formula; space group; method; result
LiEuGaF₆; P3̄1c, No. 163; r²SCAN; "shortest Ga–F distance 1.89 Å; shortest Li–F distance 2.01 Å; shortest Eu–F distance 2.45 Å"
Ti₁₀Sb₆P; P3̄1m, No. 162; r²SCAN; "shortest Ti–P distance 2.45 Å; closest Ti–Ti contact distance 2.73 Å; shortest Ti–Sb distance 2.77 Å"
Cs₃SiF₇; P4/mbm, No. 127; r²SCAN; "shortest Si–F distance 1.70 Å; shortest Cs–F distance 2.99 Å"
MgZr2Ge2; P4/mbm; r²SCAN; "closest Ge–Ge contact distance 2.76 Å; shortest Mg–Ge distance 2.76 Å; shortest Zr–Ge distance 2.76 Å"